DFT results

formula & symmetry & case & theory & remark & surface energy [J/m2] \\
\hline
monoclinic LaBS3 & P2_1/m & (100) slab, 10.0 Å thin film & GGA-PBEsol & - & 0.25 \\
monoclinic CuGeSiP3 & Cm & (010) slab, 5.6 Å thin film & DFT-LDA & doubtful: it includes the strain energy of another functional's geometry & 1.02 \\